Formula & Symmetry & Case & Functional & Remark & Result \\
\hline
Pt7Ni & Fm-3m, cubic & - & PBEsol & doubtful & electronic density of states near the Fermi level (within about 0.2 eV) 1.668 states/eV per atom \\
Ca5Se4Te & I4/m & -1% biaxial strain in the (001) plane & PBEsol & - & strain energy per atom 2.137 meV atom⁻¹; avg. in-plane stress (+ = tension) -1.329 GPa \\
CaCd7O8 & P3m1 & - & evGW0@r²SCAN & - & calculated band gap E_g 1.09 eV \\
InAl2PAs2 & I-4m2 & - & PET-MAD-S 1.6 (machine-learned potential) & - & bulk modulus 67 GPa \\
ordered Cd0.2Mg0.8O & I-4m2, tetragonal & +6.75% shear strain between [001] and [100] & LDA & - & calculated band gap E_g 1.79 eV \\
ScRhCuSi & F-43m, cubic & - & optB88-vdW & - & electronic density of states near the Fermi level (within about 0.2 eV) 0.550 states/eV per atom; Fermi-surface average of v_F 4.236 10⁵ m/s \\
YRuIr & Imma, orthorhombic & +1.5% biaxial strain in the (001) plane & r²SCAN & - & lattice parameter along the a axis 5.239 Å; lattice parameter b 5.484 Å; c 7.490 Å; volumetric mass density 11.80 g/cc; average nearest-neighbor distance 2.787 Å; min. Ir–1NN distance 2.665 Å \\
HfMnRu2 & P4/mmm, tetragonal & - & r²SCAN & - & volume 15.2 Å³/atom \\